Simulation summary

| crystal | space group | functional | formation energy [eV per atom] |
|---|---|---|---|
| tetragonal Y5Ag | P4/mmm | DFT-r2SCAN | -0.07 |
| Li2ZnSiS2Te2 | C2 | DFT-PBEsol | -0.73 |